Calculated properties

Formula; Space group; System; Functional; Remark; Surface energy per unit area [J/m²]; experiment
orthorhombic Fe2SiP; Pmc21, orthorhombic; (010) face, 11.8 Å slab; GGA-PBE; doubtful: it includes the strain energy of another functional's geometry; 3.43; -
rutile MnO2; -; (100) face, 8.9 Å slab; GGA-PBEsol; "not the ground state; doubtful: it includes the strain energy of another functional's geometry"; 1.09; -
orthorhombic FeNiB2; Pmn21, orthorhombic; (100) face, 7.7 Å slab; GGA-PBE; doubtful; 2.98; -
rhombohedral AgInSTe; R3m, rhombohedral; (11-20) face, 4.0 Å slab; SevenNet-l3i5 (machine-learned potential); -; 0.02; -
tetragonal YScInN3; I4mm, tetragonal; (110) face, 4.7 Å slab; r2SCAN meta-GGA; -; 1.01; -
IrPtGeSi; Pmc21; (010) surface, 18.2 Å film; MACE-MPA-0 (machine-learned potential); -; 1.75; -
tetragonal GeSiO4; P-421m, tetragonal; (001) face, 5.6 Å slab; CHGNet 0.3.0+D3(BJ) (machine-learned potential); -; 0.83; -
orthorhombic NbPt2; Immm, orthorhombic; (010) face, 9.9 Å slab; DFT-LDA; doubtful: it includes the strain energy of another functional's geometry; 3.26; -
hexagonal CdS; P63/mmc, hexagonal; (11-20) face, 11.5 Å slab; revPBE; doubtful: it includes the strain energy of another functional's geometry; 0.08; -
trigonal Hf2P2S; P-3m1, trigonal; (11-20) face, 5.6 Å slab; PET-OMat-S+D3(BJ) (machine-learned potential); -; 1.08; -
delta′-Ti2N; -; (001) face, 8.8 Å slab; PET-MAD-S 1.6 (machine-learned potential); -; 2.09; -
monoclinic TaW; P2/m, monoclinic; (010) face, 15.9 Å slab; rev-vdW-DF2; doubtful: it includes the strain energy of another functional's geometry; 3.16; -
MoO2; Fd-3m; (001) surface, 6.1 Å film; SevenNet-l3i5 (machine-learned potential); -; 0.79; -
hexagonal SnAl2; P6222, hexagonal; (11-20) face, 11.2 Å slab; r2SCAN+SOC; doubtful: it includes the strain energy of another functional's geometry; 0.42; -
rhombohedral Ga2CO; R3m, rhombohedral; (11-20) face, 6.6 Å slab; GGA-PBE; doubtful: it includes the strain energy of another functional's geometry; 1.16; -
orthorhombic Ag2CuAl2; Immm, orthorhombic; (010) face, 7.8 Å slab; GGA-PBEsol; -; 1.44; -
monoclinic GaAl5As6; C2/m, monoclinic; (100) face, 6.7 Å slab; r2SCAN meta-GGA; doubtful: it includes the strain energy of another functional's geometry; 0.63; -
tetragonal YMnAs2; P4/nmm, tetragonal; (100) face, 3.9 Å slab; GGA-PBE; -; 1.10; -
tetragonal SrFe2As2; I4/mmm, tetragonal; (101) face, 7.4 Å slab; GGA-PBEsol; -; 1.37; -
HfNbCN; R3m; (11-20) surface, 9.6 Å film; GGA-PBE; -; 2.76; -
trigonal CoNiCu2Al6; P3m1, trigonal; (11-20) face, 4.0 Å slab; DFT-LDA; doubtful: it includes the strain energy of another functional's geometry; 1.80; -
tetragonal TaSTe; I-4m2, tetragonal; (001) face, 15.7 Å slab; vdW-DF2; doubtful: it includes the strain energy of another functional's geometry; 0.14; -
rhombohedral RuIr; R-3m, rhombohedral; (11-20) face, 9.5 Å slab; GGA-PBE; -; 2.93; -
face-centered cubic Mg; -; (311) face, 9.5 Å slab; r2SCAN+D4; -; 0.80; Mg (P63/mmc): mean surface energy 0.79 J/m²